Simulation summary

| formula | symmetry | system | method | result |
|---|---|---|---|---|
| Zr2NbIn | - | (110) film, about 12 Å thick, with Pb for the outermost In | r2SCAN | density of states within about 0.2 eV of the Fermi level 1.086 states/eV per atom |
| WAlO4 (tungsten aluminum oxide) | Cmmm | - | LDA | density of states within about 0.4 eV of the Fermi level 0.198 states/eV per atom |